Simulation summary

the gas-phase reaction MoCl5 + SiF(OH)(OSiH3)2 → Mo(OSiF(OSiH3)2)Cl4 + HCl, second reactant: a molecular model of a silanol beside a fluoride; surface modeled: silica; r²SCAN-D4//ωB97X-D3(BJ) (remark: not checked against measurements); 298 K reaction enthalpy -30.4 kJ/mol
exchange reaction Ni(CH<sub>2</sub>CHCH<sub>2</sub>)<sub>2</sub>(g) + BH<sub>3</sub>(g) → NiH(CH<sub>2</sub>CHCH<sub>2</sub>)(g) + BH<sub>2</sub>CH<sub>2</sub>CHCH<sub>2</sub>(g); r²SCAN-D4//ωB97X-D3(BJ) (remark: not checked against measurements); 298 K reaction enthalpy 134.1 kJ/mol
the gas-phase ligand exchange Ga(CH3)3 + SiCl4 → Ga(CH3)2Cl + SiCl3CH3; PBE0-D3(BJ)//ωB97X-D3(BJ) (remark: not checked against measurements); 298 K reaction enthalpy -84.0 kJ/mol
gas-phase reaction TaCl4(NMe2) → TaHCl4 + MeN=CH2; PBE0-D3(BJ) (remark: not checked against measurements); ΔH_298K for the reaction 216.1 kJ/mol; entropy change of the reaction at 298 K and 1 bar 164 J/(mol K)
the gas-phase addition MoOF4 + CH3OH → Mo(CH3O)(OH)F4; PW6B95-D3(BJ)//ωB97X-D3(BJ) (remark: not checked against measurements); 298 K reaction enthalpy -2.9 kJ/mol
the gas-phase reaction AlH(N(CH3)2)2 → AlH2(N(CH3)2) + CH3NCH2; PBE0-D3(BJ) (remark: the same calculation in ωB97M-V missed its lab check); ΔH_298K of reaction 177.8 kJ/mol; Δ<sub>r</sub>S(298 K, 1 bar) 163 J/(mol K)
the gas-phase reaction Ti(NEt2)4 + H2S → Ti(NEt2)3(SH) + HNEt2; ωB97M-V//PBE0-D3(BJ) (remark: not checked against measurements); ΔH_298K for the reaction -46.1 kJ/mol; reaction Gibbs free energy at 298 K and 1 bar -58 kJ/mol; reaction Gibbs free energy at 500 K and 1 bar -67 kJ/mol; reaction Gibbs free energy at 700 K and 1 bar -76 kJ/mol
gas-phase reaction Hdmap → CH3N(CH3)CH2CHCH2 + H2O, Hdmap: 1-dimethylamino-2-propanol; RPBE//PBE0-D3(BJ) (remark: not checked against measurements); ΔH_298K of reaction 38.0 kJ/mol